Simulation summary

compound	symmetry	method	magnetic moment per atom [μ_B/atom]
Co₃V	P6₃/mmc, no. 194	PBE0	0.5
beta-pyrochlore Os₂CsO₆	-	BEEF-vdW	0.0